We ran r²SCAN on WVSn2S8 in C2/m and found that its average volume per atom is 22.2 A^3/atom.